Calculated properties

r2SCAN+rVV10 predicts that orthorhombic PuCdCsS3 [Cmcm] has a plutonium 5f band centre (filled states only, valence band top at zero) of -0.74 eV, a n(S 3p) per atom summed over filled states of 4.8 and a sulfur 3p band centre (filled states only, valence band top at zero) of -2.96 eV.
r2SCAN+U+rVV10 predicts that MnIn2SnBr6 [P21/c] has a tin 5s band centre (filled states only, valence band top at zero) of -5.27 eV, a n(Sn 5p) per atom summed over filled states of 1.4, a n(Br 4p) per atom summed over filled states of 5.4 and a bromine 4p band centre (filled states only, valence band top at zero) of -2.61 eV.
r2SCAN+rVV10 gives monoclinic PaK2Br6 [P2_1/c] a bromine 4p band centre (filled states only, valence band top at zero) of -3.41 eV.
r2SCAN+U+rVV10 gives triclinic MnTlLi2Cl6 [P-1] a chlorine 3p band centre (filled states only, valence band top at zero) of -2.48 eV.
r2SCAN+U+rVV10 predicts that SrMnInBr5 [C2/c] has a bromine 4p band centre (filled states only, valence band top at zero) of -1.98 eV.
r2SCAN+U gives rhombohedral UNa2KBr6 [R3] a bromine 4p band centre (filled states only, valence band top at zero) of -3.22 eV.
r2SCAN+rVV10 predicts that monoclinic NpScNa2Te4 [P2/m] has a tellurium 5s band centre (filled states only, valence band top at zero) of -10.77 eV, a n(Te 5p) per atom summed over filled states of 4.8 and a tellurium 5p band centre (filled states only, valence band top at zero) of -2.37 eV.
r2SCAN+rVV10 gives tetragonal Tl2BrCl [P4/mmm] a chlorine 3p band centre (filled states only, valence band top at zero) of -2.30 eV.
r2SCAN+rVV10 gives tetragonal TaRb2SeCl5 [I4mm] a chlorine 3p band centre (filled states only, valence band top at zero) of -2.58 eV.
r2SCAN+rVV10 predicts that Cs5AsS4Br2 [Amm2] has a sulfur 3p band centre (filled states only, valence band top at zero) of -1.18 eV, a n(Br 4p) per atom summed over filled states of 5.8 and a bromine 4p band centre (filled states only, valence band top at zero) of -1.66 eV.
r2SCAN+rVV10 predicts that rhombohedral Li3CmTe3 [R-3] has a tellurium 5p band centre (filled states only, valence band top at zero) of -1.60 eV.
r2SCAN+rVV10 predicts that rhombohedral CuLaPBr [R-3m] has a phosphorus 3p band centre (filled states only, valence band top at zero) of -2.79 eV, a n(Br 4p) per atom summed over filled states of 5.3 and a bromine 4p band centre (filled states only, valence band top at zero) of -3.89 eV.
r2SCAN+rVV10 predicts that orthorhombic AuLaBaTe2S [Cmcm] has a gold 5d band centre (filled states only, valence band top at zero) of -3.86 eV, a n(Te 5s) per atom summed over filled states of 1.8, a tellurium 5s band centre (filled states only, valence band top at zero) of -10.54 eV, a n(Te 5p) per atom summed over filled states of 4.8, a tellurium 5p band centre (filled states only, valence band top at zero) of -2.02 eV and a n(S 3p) per atom summed over filled states of 4.9.
r2SCAN+rVV10 gives KCdScBr6 [P-31c] a bromine 4p band centre (filled states only, valence band top at zero) of -1.24 eV.
r²SCAN gives orthorhombic NpNi3Rb2S6 [Fmmm] a neptunium 5f band centre (filled states only, valence band top at zero) of -1.22 eV, a n(S 3p) per atom summed over filled states of 4.7 and a sulfur 3p band centre (filled states only, valence band top at zero) of -3.31 eV.
r2SCAN+rVV10 predicts that trigonal Ga2Mg2Te5 [P-3m1] has a tellurium 5p band centre (filled states only, valence band top at zero) of -2.45 eV.
r2SCAN+rVV10 predicts that Cs2NaInBr4 [P2/m] has a bromine 4p band centre (filled states only, valence band top at zero) of -2.18 eV.
r2SCAN+rVV10 gives Rb2Pd4U6Se17 [P4/mnc] a uranium 5f band centre (filled states only, valence band top at zero) of -0.90 eV, a n(Se 4p) per atom summed over filled states of 4.4 and a selenium 4p band centre (filled states only, valence band top at zero) of -2.88 eV.
r2SCAN+rVV10 gives tetragonal AlHg2AgTe4 [I-42m] a tellurium 5s band centre (filled states only, valence band top at zero) of -11.26 eV, a n(Te 5p) per atom summed over filled states of 4.7 and a tellurium 5p band centre (filled states only, valence band top at zero) of -2.51 eV.
r2SCAN+U predicts that orthorhombic Pu2RbCl7 [Cmmm] has a chlorine 3p band centre (filled states only, valence band top at zero) of -2.62 eV.
r2SCAN+rVV10 predicts that Tl6SI2Cl2 [C2/m] has an iodine 5p band centre (filled states only, valence band top at zero) of -2.01 eV, a n(Cl 3p) per atom summed over filled states of 5.4 and a chlorine 3p band centre (filled states only, valence band top at zero) of -2.83 eV.
r2SCAN+rVV10 gives orthorhombic LuNaCs2As2 [Ibam] an arsenic 4s band centre (filled states only, valence band top at zero) of -9.19 eV, a n(As 4p) per atom summed over filled states of 4.4 and an arsenic 4p band centre (filled states only, valence band top at zero) of -1.06 eV.
r2SCAN+rVV10 gives monoclinic PaK5S5 [C2/m] a sulfur 3p band centre (filled states only, valence band top at zero) of -1.00 eV.
r²SCAN predicts that Ag8GeS6 [Pmn21] has a sulfur 3p band centre (filled states only, valence band top at zero) of -3.22 eV.
r2SCAN+rVV10 predicts that monoclinic PbAtBr2 [C2/m] has a bromine 4p band centre (filled states only, valence band top at zero) of -2.43 eV.
r2SCAN+rVV10 gives CsPuGeSe4 [P-1] a germanium 4s band centre (filled states only, valence band top at zero) of -9.91 eV, a n(Ge 4p) per atom summed over filled states of 2.3, a n(Se 4p) per atom summed over filled states of 4.5 and a selenium 4p band centre (filled states only, valence band top at zero) of -2.45 eV.
r2SCAN+rVV10 gives Cd2Sn2Sb3P [C2] an antimony 5s band centre (filled states only, valence band top at zero) of -9.30 eV, a n(Sb 5p) per atom summed over filled states of 3.8, an antimony 5p band centre (filled states only, valence band top at zero) of -2.43 eV, a n(P 3p) per atom summed over filled states of 4.1 and a phosphorus 3p band centre (filled states only, valence band top at zero) of -3.09 eV.
r2SCAN+rVV10 gives Rb2SrPbSb2 [Ibam] an antimony 5s band centre (filled states only, valence band top at zero) of -8.62 eV, a n(Sb 5p) per atom summed over filled states of 4.3 and an antimony 5p band centre (filled states only, valence band top at zero) of -1.78 eV.
r2SCAN+rVV10 predicts that CsTl2ZnBr5 [I4/mcm] has a zinc 3d band centre (filled states only, valence band top at zero) of -6.03 eV, a n(Br 4p) per atom summed over filled states of 5.5 and a bromine 4p band centre (filled states only, valence band top at zero) of -1.62 eV.
r2SCAN+rVV10 predicts that monoclinic TlK3Br6 [P2_1/c] has a bromine 4p band centre (filled states only, valence band top at zero) of -0.79 eV.
r2SCAN+rVV10 gives rhombohedral LuK3Cl6 [R-3] a chlorine 3p band centre (filled states only, valence band top at zero) of -0.88 eV.
r2SCAN+rVV10 gives monoclinic NpLi2Cs2Te4 [C2/m] a tellurium 5s band centre (filled states only, valence band top at zero) of -9.79 eV, a n(Te 5p) per atom summed over filled states of 4.8 and a tellurium 5p band centre (filled states only, valence band top at zero) of -1.23 eV.